DFT results

transition-state theory on HSE06-D3(BJ)//r2SCAN+rVV10 gives the reaction O-[C5H13O2Si]* + RuCp2 → O-Ru(C5H5)* + [C5H13O2Si]C5H5 (RuCp2 = bis(cyclopentadienyl)ruthenium) at a full inhibitor layer of trimethoxy(propyl)silane (bound by Si(nPr)(OMe)3 + H* → SiC5H13O2* + CH4O; 2.8 per nm²), less one molecule per cell, on a-SiO2 (4.1 OH/nm²) (supercell area 1.45 nm², p_gas = 10 Pa) (remark: not checked against measurements; a higher saddle may lie on the way; from a constrained structure, not a true saddle; one patch of a glass that a learned potential made; the slab has a lower form; with estimated vibrations) a lg(k/s⁻¹) for the reaction starting from the adsorbed state, 250 °C of -27.2. r2SCAN+rVV10 gives ClF3 adsorbed on bare amorphous InGaZnO4 (coverage 0.86 per nm², intact) (remark: partly dissociated, with a bond stretched by over 18%; one small patch, and a learned potential made the glass; at best metastable, as a reacted form is lower in r2SCAN+rVV10) a total Bader charge summed over the adsorbate atoms, net of nuclear charge of -0.27 e and a ΔE_vac on adsorption of 0.36 eV. harmonic transition-state theory on RPBE//rev-vdW-DF2 gives the reaction Ru(C2H5)Cp(CO)2* + O* → Ru(cyclo[CCHCHCHCH])(C2H5)(CO)2* + OH* on Ru(0001) (remark: a ligand is bound by another atom than usual) a log10 of the reverse rate coefficient in s⁻¹ per surface site at 300 °C, for unit coverages of the reacting species of -3.4.